Th3Al2C in #213 by r2SCAN, from the Fermi surface → ⟨ωp⟩ 1.61 eV
PbGe3Se4 in P-6m2 by vdW-DF3-opt2 → atomic volume 24.0 Å³/atom
Cs2Ni3Se4 in #69 by HSE06 → theoretical electronic band gap 1.96 eV
RuRhSb2 in #4 by r2SCAN → formation energy -0.09 eV/atom